DFT results

amorphous Si3N4 with 4.3 NH2 and 4.3 NH per nm², reaction N-H* + SiH3(NiPr2) → N-SiH3* + HNiPr2 (first ligand exchange), slab area 1.16 nm² per cell; rev-vdW-DF2//r²SCAN+rVV10 (remark: not checked against measurements; one patch of a glass that a learned potential made); binding energy of the reactant to the surface (negative if bound) -0.63 eV
a-HfO2 with F coverage of 6.7 nm⁻², surface Hf atom (bonded to 3 O and 3 F, and to Cl of the adsorbate; 2.7 Å below the adsorbate-free surface's top heavy atom) beside reacted Si2Cl6 (split into Cl5FSi2 (with F from the slab, on Hf) and Cl (on Hf)), adsorbed at an areal density of 0.84/nm²; PBEsol ΔSCF on r²SCAN+rVV10 geometries (remark: its lab check passed, but had no case like this; one small patch, and a learned potential made the glass; the surface is metastable, as it has a lower form; other products may be lower; less sure for a transition metal in a compound); ΔBE(Hf 4f7/2) vs. the substrate peak 0.79 eV
Si2H6 adsorbed at the bare (10-10) facet of GaN, coverage 1.01 per nm², reacted: split into Si2H4 (on N) and 2 × H (on Ga), 2 Si-H bonds opened; rev-vdW-DF2//r²SCAN+rVV10 (remark: not checked against measurements; other products may be lower); reactive adsorption energy from the gas (negative if exothermic) -4.08 eV
ordered Hf0.5Zr0.5O2 in Pc, W–vacancy complex (WHf–VHf), polar orthorhombic phase, Hf and Zr in alternate (001) planes, charge -1, spin 1/2, about C1 symmetry, nucleus: Hf with 7 O at 2.02 to 2.26 Å, 2.12 Å from the atom with the most spin; PBEsol on HSE06 geometries (remark: this charge is never the stable one; the isotropic part lacks core polarization); Hf-177 isotropic HFCC -18.9 MHz; axial part (A∥ − A_iso)/2 of the ¹⁷⁷Hf hyperfine tensor 1.20 MHz